With r2SCAN, we obtain for a (1 3 $\bar{1}$) slab of copper cobalt aluminum oxide (Cu$_{3}$CoAl$_{2}$O$_{6}$) [C2/m] (spin polarisation off) a surface energy per unit area of 1.2 J m-2.
Calculations on CuZnAsO4 [R3] with r2SCAN+U yield a formation energy of -1.3 eV atom⁻¹.
Calculations on silver zinc titanium selenide (Ag$_{2}$ZnTiSe$_{4}$) [I$\bar{4}$2m] with r2SCAN yield a magnetic moment of 0.0 μB/atom.
With r2SCAN, we obtain for hafnium niobium carbide (HfNb$_{2}$C$_{3}$) [P4/nmm] a magnetic moment of 0.0 μB/atom.
With Boltzmann transport at a constant relaxation time (r2SCAN's bands fitted to HSE06's, with spin-orbit coupling), we obtain for calcium silver tantalum oxide (Ca$_{2}$AgTaO$_{6}$) [P2$_{1}$/m] a peak thermoelectric power factor (PF) for electrons at 600 K with a constant relaxation time of 10 fs of 20.9 μW/(cm K²), a maximum n-type power factor along the best axis at 600 K (τ = 10 fs) of 57.3 μW/(cm K²), a peak thermoelectric power factor (PF) for holes at 600 K with a constant relaxation time of 10 fs of 40.3 μW/(cm K²), a (S²σ)_max for hole doping along the highest-PF axis (CRTA, τ = 10 fs, T = 600 K) of 95.5 μW/(cm K²), a conductivity mass for n-type doping of 10²¹ cm⁻³ at 600 K of 1.72 m_e and a CRTA Seebeck coefficient α at an n-type doping level of 10²¹ cm⁻³ and 600 K of -111 μV/K.
With r2SCAN, we obtain for CoSb3 [Im-3] a magnetic moment of 0.0 μB/atom.
Calculations on thallium barium niobium oxide (TlBa$_{2}$NbO$_{6}$) [R$\bar{3}$] (carriers: electrons) with HSE06 yield a smallest principal electron effective mass (HSE06) of 0.36 m_e, an effective mass m* of electrons along the axis of largest mass from the HSE06 hybrid functional of 0.36 m_e, an assured electron density-of-states effective mass (HSE06) of 0.74 m_e, a HSE06 conduction-band complexity factor of 2.9, an assured HSE06 conduction-band complexity factor of 2.9 and a smallest HSE06 direct gap between the first and second conduction bands near the band edge of 1.4 eV.
With HSE06, we obtain for zirconium tin oxide (ZrSn$_{3}$O$_{8}$) [Pmmm] (temperature: 300) a largest eigenvalue of the κ$_{l}$ tensor at room temperature (HSE06 + BTE) of 44.51 W/(m K), a mean phonon thermal conductivity κ$_{ph}$ at room temperature for isotopically pure material (Boltzmann transport, HSE06) of 34.55 W/(m K), a four-phonon scattering fraction for heat-carrying phonons at room temperature (BTE, HSE06) of 4.0 %, a phonon mean free path at which the normalized cumulative κ$_{L}$ reaches 0.5 (BTE with HSE06, T = 300 K) of 69.5 nm, a 300 K lattice thermal conductivity (LTC) along a from the Peierls–Boltzmann equation using HSE06 of 28.04 W/(m K) and a HSE06-BTE κ$_{l}$ ∥ b at room temperature of 27.27 W/(m K).
Calculations on ferrosoferric oxide (Fe$_{3}$O$_{4}$) [P4$_{1}$] with r2SCAN+U yield a largest atom-resolved magnetic moment of 3.92 Bohr magnetons, a saturation magnetisation μ_0M_s of 0.62 T and a ferromagnetic stabilization energy relative to the lowest competing magnetic order of -201 meV per magnetic atom. In experiments on Fe3O4 (Fd-3m), the ordered moment is 4 μB (powder, for Fe, 298 K, A (tetrahedral) site, room temperature uncertain). In experiments on Fe3O4 (magnetite, Fd-3m), the saturation magnetisation is 0.603 T (298 K).
With r2SCAN, we obtain for scandium beryllium boride (ScBeB) [P6$_{3}$/mmc] a magnetic moment of 0.0 μB/atom.
Calculations on Y$_{2}$GaSbO$_{7}$ [Imma] (wavelength: 248, thickness: 2000, diameter: 50, bias: 3, gap: HSE06, bands: semilocal) with AMSET (on r2SCAN's bands) yield an electron mobility in the photodiode of 62.0 cm²/Vs and a μ$_{p}$ in the photodiode of 7.8 cm²/Vs.
Calculations on BaW2ReN6 [Amm2] with r2SCAN yield a magnetic moment of 0.0 μB/atom.